r²SCAN predicts that Fe2CoPt (P4/mmm) has a largest atomic moment of 3.22 μB, a magnetisation of 1.91 T, a size of the spin polarisation at Fermi level of 62 % and a lead of parallel spins over the best other order of 165 meV per magnetic atom. r²SCANh gives CaLu2HfO6 (P21, No. 4) an energy of formation of -3.7 eV per atom. r²SCAN predicts that Sr3MnAsF5 (R3m, No. 160) has a gain of the lowest order found, collinear or not, over the try's own of 20.7 meV per magnetic atom, a gain of a non-collinear order with the crystal held of 13.7 meV per magnetic atom, an angle between the nearest spins that lie on no one line of 120 °, a gain of a non-collinear order over the lowest collinear one of 13.5 meV per magnetic atom, a gain of a non-coplanar order over the lowest flat or collinear one of 0.0 meV per magnetic atom and a lead of the lowest order, collinear or not, over parallel spins of 175 meV per magnetic atom. r²SCAN+rVV10 gives B2P3 (Cmc21, No. 36) a density of 2.86 g/cm³, an energy above competing phases of 25 meV/atom and a cohesive energy of 5.02 eV/atom.